Computed values

Compound  Symmetry  Theory  Remark  Conduction-band effective mass [m₀]
monoclinic W2Mo3S9Se  #8  TASK  doubtful  0.62